DFT results

YZrO2N [P-3m1] by r²SCAN => formation enthalpy -3.05 eV per atom
Mg₂Sc₂Se₅ [P3̄m1] by r2SCAN+rVV10 => formation enthalpy -1.60 eV per atom